DFT results

Compound & Space group & Case & Functional & Remark & Result \\
\hline
t-HfO2:Gd (P42/nmc) with 12.5% Gd on the cation sublattice and 3.12% charge-compensating V_O on the O sublattice & - & epitaxial constraint: polar phase (001), biaxial strain +2%, orientation of lowest energy for this phase, 1 SQS, Hf28Gd4O62 & r²SCAN+rVV10 & the tetragonal cell is distorted, and is tetragonal only on average & density 9.777 g/cm³; effective polar phonon frequency 269 cm-1 \\
cubic GaAs & F-43m & interstitial H atom at an intrinsic stacking fault (ISF) on (111), net charge +1 e & r²SCAN (VASP) & not checked against measurements; uncertain by about 0.005 eV from the potential step across the fault & segregation energy (on the lowest site in the fault, negative if bound, from the side of the polar fault on which the guest's energy is lower) -0.051 eV \\
amorphous In-Ga-Zn oxide (In:Ga:Zn = 5:1:6) & - & - & HISS & a learned potential made the glass; larger cells give narrower gaps & calculated gap with tail states 3.06 eV \\
Ge + Rh system (two neutral atoms in free space) & - & lowest state found, E_int/Vnn, with Vnn the nuclear repulsion energy & scalar-relativistic r²SCAN & not checked against measurements & screening function (0.7 Å apart) 0.0220; screening function (0.8 Å apart) 0.0153; screening function (0.9 Å apart) 0.0108; screening function (1 Å apart) 0.00754; screening function (1.1 Å apart) 0.00517; screening function (1.2 Å apart) 0.00342 \\
2×1-reconstructed Si(100) slab with both atoms of every dimer singly Cl-terminated & - & surface Cl atom (bonded to Al of the adsorbate; 2.5 Å above the adsorbate-free surface's top heavy atom) beside reacted AlMe2(OiPr) (split into C4H10AlClO (with Cl from the slab, with no bond to the surface) and CH3 (on Si)), at a coverage of 0.85/nm² & r²SCAN+rVV10 & other products may be lower & bond length Cl-Al (to the adsorbate) 2.11 Å \\
amorphous indium zinc oxide with an atomic In:Zn ratio of 1:3 & - & O atom (bonded to 2 In and 2 Zn; 3.69 Å from the defect) at interstitial H (charge -1; as a hydroxyl; nearest metals Zn at 2.6 Å, In at 2.7 Å, In at 2.8 Å, Zn at 2.9 Å and Zn at 2.9 Å) & LAK on r²SCAN geometries & such values missed their lab check; a learned potential made the glass; it may ionize in a larger cell; metals trap two of the electrons, and in HSE06 such forms are almost never as stable as charge +1 & quadrupole coupling C_Q of ¹⁷O -2.15 MHz \\
tetragonal SnNi2Sc2 & P4/mbm & structure optimized with r2SCAN & LAK & - & mean Fermi velocity 4.83 ×10⁵ m/s \\
amorphous SiOₓ with x = 1.75 (modelled as Si40O70) & - & reaction Si-Si + H2O → Si-OH + H-Si of one molecule with one Si-Si bond, at one 2.35 Å bond picked for a low product and as typical, with the attacked Si bonded to 3 O and 1 Si, and the leaving Si to 3 O and 1 Si at angles of 102°, 103° and 132° to the bond & rev-vdW-DF2 on r²SCAN+rVV10 geometries & the same calculation in r2SCAN+rVV10 missed its lab check on reaction energies; the glass is a bond-switching model & reaction energy (from the free gas and the empty glass, negative if favourable) -0.35 eV \\
Mn at the Rh Σ11 (113) symmetric tilt GB with [1-10] tilt axis (fcc) & - & replacing the most tightly squeezed rhodium atom, one solute atom for every 0.84 nm² & r2SCAN & this method missed its lab check & segregation energy from a substitutional site in bulk Rh (negative if bound) -0.01 eV \\
InGaZnO4 in a low-density amorphous state at 5.24 g/cm³ & - & O atom (bonded to 1 In, 1 Ga and 2 Zn at 1.87 to 2.19 Å), quenched sample no. 2, free of defects & LAK on r²SCAN geometries & such values missed their lab check; a learned potential made the glass & quadrupole coupling C_Q of ¹⁷O -2.22 MHz \\
CF3/c-TaN(100), clean surface, distorted & - & molecular adsorbate, areal density 0.65 nm⁻² & r²SCAN+rVV10 & the thin slab distorts; the surface is metastable, as it has a lower form; at best metastable, as a reacted form is lower in r2SCAN+rVV10; a bond of the surface opens & deformation energy of the surface 1.95 eV; deformation energy of the adsorbate 1.54 eV; interaction energy of the deformed adsorbate and surface -6.06 eV; nonlocal dispersion term of the adsorption energy -0.26 eV; zero-point energy change on adsorption 0.03 eV; highest harmonic wavenumber of the adsorbate 1409 cm-1 \\
amorphous Ta3N5 with one added Al atom & - & charge state q = +3, arithmetic mean over cells & r2SCAN & not checked against measurements; a learned potential made the glass; a lower path may be missing & barrier to migrate 10 Å from its lowest site 3.31 eV \\
chlorinated α-Al2O3(0001), with 5.1 terminal Cl and 5.1 bridging OH per nm² & - & band of the O-H stretch of OH bonded to three Al (7 modes per cell), 1.4 nm² supercell & r²SCAN+rVV10 & such values missed their lab check in r2SCAN+rVV10 & harmonic wavenumber (intensity-weighted mean) 3600 cm-1; anharmonic wavenumber (Morse estimate) 3403 cm-1; harmonic wavenumber with D in place of H 2620 cm-1 \\
(0001) surface of β-Si3N4 with 6.0 NH2 nm⁻² and 6.0 NH nm⁻² & - & etch step (*N)2(*NH)Si(NH2) + HF(g) → (*N)2SiF(NH2)···*NH2 (HF adding across the Si-N back bond (to *NH), with a neighbouring group of the surface as the proton's relay), surface unit cell of 1.50 nm² & transition-state theory on ωB97M-V//r²SCAN+rVV10 & r2SCAN+rVV10 missed its lab check on barriers & log10 of the rate of crossing the barrier in s⁻¹ (from the gas at 1 Torr, per free site, 250 °C) -4.6; log10 of the rate of crossing the barrier in s⁻¹ (from the gas at 1 Torr, per free site, 600 °C) -1.9; log10 of the rate constant of crossing the barrier in s⁻¹ (from the adsorbed state, 25 °C) -10.4; log10 of the rate constant of crossing the barrier in s⁻¹ (from the adsorbed state, 250 °C) -0.6; log10 of the rate constant of crossing the barrier in s⁻¹ (from the adsorbed state, 600 °C) 4.6 \\
free-standing α-Ga2O3 in the corundum structure (R-3c, (11-20) slab, thickness = 2 cation layers) & - & indexed with a = 5.0 Å, b = 5.0 Å, c = 13.4 Å, no adsorbates & HSE06 on r²SCAN+rVV10 geometries & not checked against measurements; it may have no barrier to the lower form; only metastable & surface energy (mean of both faces) 1.46 J/m2; energy relative to the bulk β (C2/m) phase 954.7 meV per cation; magnitude of the difference between its faces' vacuum levels 0.00 eV \\
cubic C & Fd-3m & substitutional Al atom neighboring a vacancy, lowest formation energy configuration for each q & HSE06 & - & transition level above valence band (0/-1) 1.35 eV; pressure coefficient of the transition level's height above the valence band (0/-1) 0 meV/GPa; pressure coefficient of the transition level's depth below the conduction band (0/-1) 6 meV/GPa \\
dehydrated amorphous SiO2 with strained, exposed Si sites and 1.4 free OH/nm² & - & N atom (in C2H6N; bonded to 2 C, and to Si of the surface) of reacted Ta(NMe2)5 (split into C8H24N4Ta (on O) and C2H6N (on Si)), at a coverage of 0.69/nm² & r²SCAN on r²SCAN+rVV10 geometries & one small patch, and a learned potential made the glass; the surface is metastable, as it has a lower form; other products may be lower & Bader charge of N (ground state) -1.59 e; Bader charge of N (with the core hole, counting its charge) -1.34 e; adsorbate's gain of Bader electrons with the core hole (which overstates the charge transfer) 0.16 \\
the gas-phase dissociative electron attachment e⁻ + NEt3 → CH3CH2N(CH2CH2)CH2CH3 + H⁻ & - & parent molecule: triethylamine & ωB97M-V//ωB97X-D3(BJ) & not checked against measurements & thermochemical threshold energy at 0 K 3.51 eV \\
Co native oxide surface model: wurtzite CoO(0001), 5.7 OH/nm², all bridging & - & reaction [C4H9S]* + HfCl4 → Cl* + [C4H9S]HfCl3 at a full inhibitor layer of butanethiol (bound by BuSH + OH* → C4H9S* + H2O; 5.7 per nm²), less one molecule per cell,, lateral cell area 1.40 nm², under 10 Pa of gas & transition-state theory on r²SCAN+rVV10 & not checked against measurements; from a constrained structure, not a true saddle; the constraint may raise the top; the products lie above the transition state; with estimated vibrations & log10 of the net rate per site in s⁻¹, ignoring competing reactions (150 °C) -6.3; log10 of the net rate per site in s⁻¹, ignoring competing reactions (250 °C) -4.1; log10 of the net rate per site in s⁻¹, ignoring competing reactions (350 °C) -3.1 \\
transition state for CH3CH2OH + SiH(NH2)3 → H2 + Si(NH2)3(OCH2CH3) in the gas phase & - & singlet path; second reactant: a molecular model of a hydride on nitride; surface modeled: silicon nitride & ωB97X-D3(BJ) & - & magnitude of the imaginary frequency 976 cm-1; H-Si distance (additional bond between the two reactants) 1.92 Å; H-Si Mayer bond order (additional bond between the two reactants) 0.15; total Hirshfeld charge on the first reactant's atoms 0.11 e \\
a single Co adatom on Co(0001) with Bi in a quarter of its top layer & - & - & RPBE & the added element's arrangement is assumed & distance to the nearest Co atom (at the easiest hop's saddle) 2.14 Å; height above the clean surface's outermost atom (at the easiest hop's saddle) 0.53 Å; Bader charge (at the easiest hop's saddle) 0.03 e; magnitude of its Hirshfeld spin moment (at the easiest hop's saddle) 1.83 μB \\
amorphous In-Ga-Zn-O (In:Ga:Zn = 1:2:1) & - & O atom (neighbours Ga at 1.86 Å (which has 5 O), Zn at 1.95 Å (4 O), In at 2.08 Å (5 O); 3.62 Å from the defect) at an O vacancy holding one H (charge -1; as H on metal; the missing O was bonded to 1 In, 2 Ga and 1 Zn; nearest metals Zn at 1.8 Å, In at 2.2 Å, Ga at 2.4 Å, Ga at 3.1 Å and Zn at 3.4 Å) & LAK ΔSCF on r²SCAN geometries & not checked against measurements; a learned potential made the glass; it may ionize in a larger cell; metals trap two of the electrons, and in HSE06 such forms are almost never as stable as charge +1; without the cell's charged background, about 0.2 eV higher per unit of positive charge & core-level O 1s binding-energy shift (relative to its element's mean in the defect-free film) -0.79 eV \\
gaseous SeOBr2 & - & name: dibromooxoselenium & binary-encounter-Bethe (BEB) theory on Hartree-Fock orbitals with an ωB97M-V threshold & not checked against measurements & electron-impact ionization rate coefficient (Maxwellian electrons, kT = 2 eV) 2.4e-16 m³/s; electron-impact ionization rate coefficient (Maxwellian electrons, kT = 3 eV) 2.3e-15 m³/s; electron-impact ionization rate coefficient (Maxwellian electrons, kT = 5 eV) 1.6e-14 m³/s; electron-impact ionization rate coefficient (Maxwellian electrons, kT = 10 eV) 8.4e-14 m³/s \\
Cl at the Σ5 CSL twist boundary on the (001) plane of fcc Cu & - & substituted for Cu, areal solute concentration 3.13 atoms/nm² & PBEsol + Landauer transport & the same calculation in r2SCAN missed its lab check on pure metals' clean boundaries; the solute changed the boundary's structure; may not be converged & specific resistance added to the clean boundary's 0.403 fΩ m²; specific resistance 0.564 fΩ m²; mean electron reflection probability 38.5 %; Landauer conductance per area 0.6824 ×10¹⁵ S/m² \\
the gas-phase dissociative electron attachment e⁻ + TeBr(NH2) → TeBr + NH2⁻ & - & - & PBE0-D3(BJ)//ωB97X-D3(BJ) & not checked against measurements & thermochemical threshold energy at 0 K 1.72 eV \\
amorphous HfO2 film surface with an areal OH density of 6.7/nm² & - & reaction [C4H9O3P]H* + MoO2Cl2 → [C4H9O3P]MoO2Cl* + HCl at a full inhibitor layer of butylphosphonic acid (bound by BuPO3H2 + OH* → PC4H10O3* + H2O; 3.3 per nm²), 1.19 nm² surface unit cell & rev-vdW-DF2//r²SCAN+rVV10 & not checked against measurements; one patch of a glass that a learned potential made; the separated products may be too high & reaction energy (from the separated reactants to the separated products) 0.14 eV \\
aqueous cleavage of the Si-As bond of SiH2(OH)-AsH2 (a cluster model of arsenic-doped silicon) by HF2⁻ & - & associative pathway, 3 additional explicit waters, etchant concentration 1 mol/L & DLPNO-CCSD(T)/CBS//B3LYP-D4 plus ωB97M-V/SMD solvation & this method missed its lab check & Gibbs energy barrier at 25 °C (largest rise from the reactants or any minimum reached first) 49.9 kJ/mol; log10 of the Eyring rate per bond in s⁻¹ (25 °C, 1 mol/L of etchant) 4.1 \\
bare anatase TiO2(101) & - & Cl atom (in Cl3MoO; bonded to Mo; Cl-Mo 2.29 Å) of reacted MoOCl4 (split into Cl3MoO (on O and Ti) and Cl (on Ti)), coverage 0.86 per nm² & HSE06 ΔSCF on r²SCAN+rVV10 geometries & not checked against measurements; other products may be lower & core-level Cl 2p3/2 binding-energy shift (relative to Cl bonded to Mo in gaseous MoOCl4) -1.52 eV \\
splitting of surface-bound Si3H8 into adsorbed SiH3SiH2SiH2 and one hydrogen adatom on the silicon-terminated (112) face of tetragonal MoSi2 precovered with 12.1 oxygen atoms per square nanometer & - & 1.24 nm² surface supercell & harmonic transition-state theory on optB88-vdW//rev-vdW-DF2 & the same calculation in rev-vdW-DF2 missed its lab check on clean surfaces' barriers; the surface itself rearranges; the layer has a lower arrangement that the search missed; may include a further rebuilding of the surface; the saddle is mainly another motion than the bond's breaking & log10 of the forward rate constant in s⁻¹ (200 °C) 2.4; log10 of the forward rate constant in s⁻¹ (300 °C) 4.1; log10 of the forward rate constant in s⁻¹ (400 °C) 5.2; log10 of the backward rate constant in s⁻¹ (300 °C, per site at unit coverages) 3.9 \\
ligand-exchange reaction RuOF4 + SiH3N(CH3)2 → RuO(N(CH3)2)F3 + SiH3F in the gas phase & - & - & ωB97X-D3(BJ) & - & Ru-N distance (new bond in the first product) 1.82 Å; Ru-N Mayer bond order (new bond in the first product) 1.20; Hirshfeld charge on the Ru in the first product 0.90 e; Si-F distance (new bond in the second product) 1.61 Å; Si-F Mayer bond order (new bond in the second product) 1.06; Hirshfeld charge on the Si in the second product 0.43 e \\
baddeleyite (ZrO2) & - & Ir substitutional on Zr, lowest formation energy configuration for each q & HSE06 & not checked against measurements & relaxation volume (charge -1, Fermi level at the valence band top) -0.2 Å³; relaxation volume (charge -1, Fermi level at the conduction band bottom) 0.3 Å³; slope of the formation energy with tensile biaxial strain in the (001) plane (charge -1, Fermi level at the valence band top) 22 meV/%; slope of the formation energy with tensile strain under uniaxial stress along [100] (charge -1, Fermi level at the valence band top) -43 meV/% \\
the gas-phase dissociative ionization e⁻ + TiCl(NH2) → Ti(NH2)⁺ + Cl + 2 e⁻ & - & - & r²SCAN-D4//ωB97X-D3(BJ) & not checked against measurements & thermochemical threshold energy at 0 K 11.49 eV \\